Within ωB97X-D3(BJ), gaseous SiF3(OPh)⁻ (doublet, anion of: trifluoro(phenoxy)silane) (remark: the ion is at best metastable) is found to have a maximum Hirshfeld atomic spin population for F of 0.11 and a Hirshfeld spin population on the phenoxo ligand of 0.19.
Within LAK ΔSCF on r²SCAN geometries, a Zn atom (neighbours O at 1.90, 1.91, 1.99 and 2.22 Å; nearest metal Zn at 2.68 Å; 2.7 Å from the defect) at an O vacancy (charge +2; the missing O was bonded to 2 Ga and 1 Zn; nearest metals Ga at 2.1 Å, Ga at 2.7 Å, Zn at 2.7 Å, Ga at 3.4 Å and Zn at 3.9 Å) in amorphous InGaZnO4 generated with a cooling rate of 270 K/ps (remark: not checked against measurements; a learned potential made the glass; without the cell's charged background, about 0.2 eV higher per unit of positive charge) is found to have a Zn 2p chemical shift in binding energy, referenced to the average of all Zn sites in the defect-free film of 0.30 eV.